Simulation summary

Within DFT-r2SCAN, a neutral Si vacancy (site 1 of 2) in SnGe3Si (space group Imm2) (30-atom cell) is found to have an average outward displacement of the defect's nearest neighbors of -0.094 Å and a maximum atomic displacement in the host lattice of 0.206 Å.

Within r2SCAN+D3(BJ), a neutral missing Hf atom (site 3 of 3) in monoclinic Hf3S6Se2Zr (space group Pm) (24 atoms/cell) is found to have an average outward displacement of the defect's nearest neighbors of -0.272 Å and a maximum atomic displacement in the host lattice of 1.898 Å.

Within DFT-r2SCAN, a neutral Mg-on-Pd antisite (6-fold site) in MgZrPd (space group P31m) (27-atom cell) is found to have an average outward displacement of the defect's nearest neighbors of 0.073 Å and a maximum atomic displacement in the host lattice of 0.248 Å.

Within DFT-r2SCAN, a neutral missing Cu atom (site 1 of 5) in tetragonal AgCoCu5 (space group I4mm) (35 atoms/cell) is found to have an average outward displacement of the defect's nearest neighbors of -0.036 Å and a maximum atomic displacement in the host lattice of 0.074 Å.

A neutral Ni-on-Cu antisite defect in hexagonal CuNiSiSr (space group P-6m2) (32 atoms/cell) was studied in DFT-r2SCAN, where its average outward displacement of the defect's nearest neighbors equals -0.022 Å and its maximum atomic displacement in the host lattice equals 0.076 Å.

Within DFT-PBEsol, a neutral Au vacancy (site 2 of 3) in Au8In (space group C2/m) (27-atom cell) is found to have an average outward displacement of the defect's nearest neighbors of -0.056 Å and a maximum atomic displacement in the host lattice of 0.141 Å.

Within DFT-r2SCAN, a neutral missing Rh atom (site 5 of 5) in orthorhombic Rh5W (space group Amm2) (36 atoms/cell) is found to have an average outward displacement of the defect's nearest neighbors of -0.021 Å and a maximum atomic displacement in the host lattice of 0.046 Å.

A neutral missing Sn atom in monoclinic S8Sn2TiW (space group C2/m) (24 atoms/cell) was studied in DFT-r2SCAN, where its average outward displacement of the defect's nearest neighbors equals -0.313 Å and its maximum atomic displacement in the host lattice equals 0.839 Å.

Within DFT-r2SCAN, a neutral missing Ag atom in orthorhombic AgMgPdPt (space group Pmmm) (32 atoms/cell) is found to have an average outward displacement of the defect's nearest neighbors of -0.056 Å and a maximum atomic displacement in the host lattice of 0.099 Å.

A neutral In-on-Rh antisite defect in cubic InPdRhY (space group F-43m) (32 atoms/cell) was studied in DFT-r2SCAN, where its average outward displacement of the defect's nearest neighbors equals 0.093 Å and its maximum atomic displacement in the host lattice equals 0.109 Å.

A neutral missing Ti atom (next to 12 Al) in monoclinic Al8CoTi3 (space group P2/m) (24 atoms/cell) was studied in DFT-r2SCAN, where its average outward displacement of the defect's nearest neighbors equals -0.036 Å and its maximum atomic displacement in the host lattice equals 0.072 Å.

A neutral La-on-Rh antisite defect in cubic La4Rh3 (space group I-43d) (28 atoms/cell) was studied in DFT-r2SCAN, where its average outward displacement of the defect's nearest neighbors equals 0.268 Å and its maximum atomic displacement in the host lattice equals 1.516 Å.

A neutral Ge vacancy (site 5 of 8) in SnGe8Si3 (space group Pm) (24-atom cell) was studied in DFT-r2SCAN (remark: doubtful: a label or description may not fit the structure that was computed), where its average outward displacement of the defect's nearest neighbors equals -0.610 Å.

A neutral missing O atom in trigonal AsFrO6Te (space group P312) (27 atoms/cell) was studied in DFT-r2SCAN, where its average outward displacement of the defect's nearest neighbors equals 0.084 Å and its maximum atomic displacement in the host lattice equals 0.484 Å.

Within DFT-r2SCAN, a neutral missing C atom (site 4 of 5) in rhombohedral C5HfNb3W (space group R3m) (40 atoms/cell) is found to have an average outward displacement of the defect's nearest neighbors of 0.036 Å and a maximum atomic displacement in the host lattice of 0.068 Å.

A neutral Ni vacancy (site 1 of 2) in CoNi2CuAl4 (space group P4mm) (32-atom cell) was studied in DFT-PBEsol, where its average outward displacement of the defect's nearest neighbors equals -0.063 Å and its maximum atomic displacement in the host lattice equals 0.090 Å.